TiNi3Zn2(110) slab (No. 123), film 7.7 angstroms in thickness by WC → work function Φ 4.05 eV
AuAg3(010) slab (No. 12), film 7.2 angstroms in thickness by HSE06 hybrid DFT → work function Φ 4.27 eV